First-principles data

r2SCAN gives U3Pd20Si6 (Fm-3m) an E_f of -0.70 eV per atom.
r2SCAN gives CaCu₂Se₄Si (I4̄2m, no. 121) an E_f of -0.80 eV per atom.
r2SCAN gives BrCaNpO₂ (P2₁/m, no. 11) an E_f of -3.04 eV per atom.
r²SCAN+U+rVV10 predicts that Cl₅CoCuTl (P1, no. 1) has an E_f of -0.92 eV per atom.
r2SCAN gives PPdPt₅ (P4/mmm, no. 123) an E_f of -0.22 eV per atom.
r2SCAN predicts that C₃Ni₁₇Sc₂ (R3̄m, no. 166) has an E_f of -0.07 eV per atom.
r2SCAN gives CeDyS₃ (Pnma, no. 62) an E_f of -2.42 eV per atom.
r²SCAN+U+rVV10 gives AgBr₅K₂Mn (Cmc2₁, no. 36) an E_f of -1.39 eV per atom.
r²SCAN+rVV10 predicts that Br₆KScSn (P3̄1c, no. 163) has an E_f of -1.57 eV per atom.
r2SCAN predicts that NaAgS₂O₃·H₂O (Pc, no. 7) has an E_f of -1.17 eV per atom.
r2SCAN predicts that La2Mn2GeSi (P4mm) has an E_f of -0.64 eV per atom.
r2SCAN predicts that LiCu6Al6 (Immm) has an E_f of -0.25 eV per atom.
r2SCAN predicts that AlCrFeHf (F4̄3m, no. 216) has an E_f of -0.22 eV per atom.
r²SCAN+rVV10 predicts that Ba2InSe4 (P21/m) has an E_f of -1.62 eV per atom.
r2SCAN predicts that Ni₆RhZn (Fmmm, no. 69) has an E_f of -0.05 eV per atom.
r2SCAN gives CrScZn₄ (F4̄3m, no. 216) an E_f of -0.26 eV per atom.
r²SCAN+U+rVV10 gives NiO₄Te (P2/m, no. 10) an E_f of -1.06 eV per atom.
r2SCAN gives Pd₃Zr₅ (Pmmm, no. 47) an E_f of -0.51 eV per atom.
r²SCAN+rVV10 gives Ag₂I₄KLi (I222, no. 23) an E_f of -0.86 eV per atom.
r2SCAN gives CaO₅Sn₂ (Cmcm, no. 63) an E_f of -2.17 eV per atom.
r²SCAN+rVV10 gives Cs6PdSb2 (R-3m) an E_f of -0.46 eV per atom.
r2SCAN predicts that SrCu2Zn (R-3m) has an E_f of -0.16 eV per atom.
r²SCAN+U gives BiCr₂O₈Ti (Cmmm, no. 65) an E_f of -2.08 eV per atom.
r²SCAN+rVV10 predicts that Cs₃Nd₂PrTe₆ (C2/m, no. 12) has an E_f of -1.69 eV per atom.